Simulation summary

When monoclinic Cr2ScBi3O12 (C2/c) is calculated with r2SCAN, the Pugh's ratio B/G is 2.04, the longitudinal acoustic velocity is 4.24 km s⁻¹, the shear-wave speed cs is 2.31 km s⁻¹, the mean acoustic wave velocity is 2.57 km s⁻¹, the Debye temperature θD is 320 K and the amorphous limit of the lattice thermal conductivity is 0.86 W m-1 K-1.